With HSE06 hybrid DFT, we obtain for Mg2NSc (space group R-3m) a theoretical energy gap of 0.0 eV.
Calculations on Ag8Ni (space group I4/mmm) with BEEF-vdW yield a theoretical energy gap of 0.0 eV.
With DFT (PBEsol), we obtain for AgAsSc2Se2 (space group I-4m2) (cell parameters taken from AgIn2AsSe2) a theoretical energy gap of 0.9 eV.
Calculations on cubic O2Zr with HSE06 hybrid DFT yield a theoretical energy gap of 5.0 eV. Experimentally, O2Zr (Fm-3m) has a band gap of 5.8 eV (cubic fluorite, indirect).
With r2SCAN meta-GGA, we obtain for Ag2GeMgSe4 (space group Ama2) a theoretical energy gap of 0.0 eV.
With HSEsol, we obtain for In3Ni5 (space group Cmmm) (biaxially strained by +1.6% in the (010) plane, cell otherwise fixed) a theoretical energy gap of 0.0 eV.
With HSE06 hybrid DFT, we obtain for Na2YSbO4 (space group P2/m) a theoretical energy gap of 2.2 eV.
Calculations on FeLuNO (space group P4/mmm) (moments aligned in the same direction) with HSE06 hybrid DFT (remark: doubtful) yield a theoretical energy gap of 0.6 eV.
With r2SCAN meta-GGA, we obtain for Al3Pt2U (space group P6/mmm) (remark: not the ground state) a theoretical energy gap of 0.0 eV.
Calculations on rhombohedral BaBiO3 (shear strain of +1.2% between the [0001] and [11-20] directions) with HSE06 hybrid DFT (remark: doubtful: the cells may differ in a second way, such as a distortion that only some of them made, so their differences needn't come from the stated change) yield a theoretical energy gap of 0.9 eV.
Calculations on C3Nb5Se6Ta (space group Cm) with r2SCAN+D3(BJ) yield a theoretical energy gap of 0.0 eV.
With B3LYP, we obtain for C4O2Se4 (space group P21/c) (cell parameters taken from C4O2S4) a theoretical energy gap of 3.8 eV.
Calculations on 2H-LiS2Ta (space group P63/mmc) with LDA (VWN) yield a theoretical energy gap of 0.7 eV.
With HSE06 hybrid DFT, we obtain for Mg3CdHgSeTe4 (space group Cm) a theoretical energy gap of 1.9 eV.
With HSE06 hybrid DFT, we obtain for Cs2PdS2 (space group Cmc21) a theoretical energy gap of 2.2 eV.
Calculations on YScAlIn3Te6 (space group C2) (C2 order with 47% unlike pairs) with BEEF-vdW yield a theoretical energy gap of 0.7 eV.
Calculations on Pt5SSe4Te5 (space group P3m1) with r2SCAN+rVV10 yield a theoretical energy gap of 0.0 eV.
With HSE06 hybrid DFT, we obtain for Co2Ge2PdPt (space group Amm2) a theoretical energy gap of 0.0 eV.
Calculations on AgCo2In4Ti4 (space group P2/m) (ε_biax = -2.4% in the (001) plane) with r2SCAN meta-GGA yield a theoretical energy gap of 0.0 eV.
Calculations on CGe6Sn5 (space group Pm) with HSE12 yield a theoretical energy gap of 0.0 eV.
Calculations on Pb3O4 (space group P42/mbc) with optB88-vdW yield a theoretical energy gap of 1.1 eV. In the lab, Pb3O4 (P42/mbc) shows a band gap of 2.25 eV (red lead).
With r2SCAN meta-GGA, we obtain for Ag3AuIn8 (space group I4/m) a theoretical energy gap of 0.0 eV.
Calculations on NbMoPt6 (space group P4/mmm) with MN15-L yield a theoretical energy gap of 0.0 eV.
With MS-PBEl, we obtain for Al2Cd3Sr (space group P6/mmm) a theoretical energy gap of 0.0 eV.